First-principles data

ThTe2Br2 (P-1) by r2SCAN+D4 → magnetic moment per atom 0.00 μB per atom
K2NaCu3As2 (R3m) by r2SCAN → magnetic moment per atom 0.00 μB per atom
PbBiTeI3 (P3m1) by vdW-DF3-opt2 → magnetic moment per atom 0.00 μB per atom
WOCl3 (Imm2) by r2SCAN+D4 → magnetic moment per atom 0.00 μB per atom
Cu2GaBSe4 (I-4) by r2SCAN → magnetic moment per atom 0.00 μB per atom
Sr2Pt4As3 (I-4m2) by r2SCAN → magnetic moment per atom 0.00 μB per atom
half-Heusler ZrPtSn by r2SCAN+rVV10 → magnetic moment per atom 0.00 μB per atom
TbNi2Sn (Fm-3m) by r2SCAN (remark: 4f moments left out) → magnetic moment per atom 0.00 μB per atom
KTlO (Cm) by r2SCAN → magnetic moment per atom 0.00 μB per atom
Rb2HfBr6 (P-3m1) by r2SCAN+rVV10 → magnetic moment per atom 0.00 μB per atom
Li3Lu2Te4 (R-3m) by r2SCAN → magnetic moment per atom 0.00 μB per atom
Li3Au4Sn (Im-3m) by PBEsol → magnetic moment per atom 0.00 μB per atom